DFT results

Sr3CaSn4O12 (space group Pm), neutral O vacancy (site 3 of 8), 40-atom cell by PBEsol+D3(BJ) → computed gap between filled and empty levels 0.991 eV
orthorhombic NbK3Se2Te2 (space group Fmm2, no. 42), neutral K-site vacancy (next to 4 Se and 2 Te), periodic cell with 32 atoms by DFT (r2SCAN) → mean outward shift of the defect site's first shell of neighbours 0.089 Å, largest shift of a host atom 0.212 Å
(10-11) rhombohedral TiCaO3 surface (space group R-3, no. 148), slab thickness = 4.4 Å by rigid-ion Morse (force field) → surface energy 1.29 J/m2
(100) monoclinic NiTi2P surface (space group P21/m, no. 11), slab thickness = 9.1 Å by DFT (r2SCAN) → surface energy 2.41 J/m2
monoclinic InZnF5 (space group C2/c, no. 15), neutral F-site vacancy (site 3 of 3), periodic cell with 28 atoms by DFT (r2SCAN) → net spin moment of the cell 1 μB, largest spin moment on one atom 0.172 μB
Cd2SnO4 (space group Pbam), Pt substituting for Cd, 1 in 8 by evGW0@r2SCAN → computed widest gap near the Fermi level 1.393 eV, computed gap between filled and empty levels 1.393 eV
(110) cubic PuAs surface (space group Fm-3m, no. 225), slab thickness = 12.2 Å by DFT (r2SCAN) → net magnetic moment 2.50 μB/atom
tetragonal HfCo2Si2 (space group I4/mmm, no. 139), Zr dopant on a Hf site, on 1 of 5 sublattice sites by MACE-MPA-0 (machine-learned potential) → substitution energy -0.26 eV
CoPt2 (space group I41/amd), (110) surface, 5.4 Å film by DFT (PBEsol) → density of states within about 0.2 eV of the Fermi level 1.407 states/eV per atom, spin polarisation near the Fermi level -48.07 %, largest spin moment on one atom 2.126 μB
(110) orthorhombic ordered Cd0.5Zn0.5S surface (space group Pmn21, no. 31), slab thickness = 3.4 Å by DFT (PBEsol) → ionization energy 5.89 eV
Ta3NbC2N2 (space group P3m1), neutral Nb vacancy, 32-atom cell, from the pure elements by DFT (PBEsol) → formation energy 3.61 eV
(11-20) trigonal Zn2MgP2 surface (space group P-3m1, no. 164), slab thickness = 7.8 Å by TASK → electron affinity 2.60 eV